DFT results

Compound  Space group  Functional  Remark  Result
Ti2InP  P63/mmc  MACE-MPA-0 (machine-learned potential)  without LO-TO splitting  highest-frequency Γ mode without LO–TO splitting 392 1/cm
BaAg2SnO4  I222  HISS  -  computed bandgap 1.70 eV
SrBaNI  P-6m2  HSEsol  -  computed bandgap 2.46 eV
SiGe3O8  P1  HSE  -  D_calc 3.165 g cm⁻³; cell parameter a 5.094 Å; b-axis length 5.167 Å; c-axis lattice parameter 8.557 Å